DFT results

[r2SCAN+rVV10] ordered SrTe0.75S0.25(10-1) surface [P2/c], outermost layer Sr, subsurface Sr2Te3S, from the bulk band edges: electron affinity = 2.52 eV
[HSE06] Li2SnTeO6(010) surface [Pnn2], outermost layer O, subsurface 2 O, from the bulk band edges: electron affinity = 4.75 eV
[HSE06] CuC5N2H5I(110) surface [P-1], outermost layer I, subsurface H, from the bulk band edges: electron affinity = 4.08 eV
[r2SCAN] delafossite AgInO2(11-20) surface [R-3m], outermost layer AgInO2, subsurface AgInO2, from the bulk band edges: electron affinity = 4.42 eV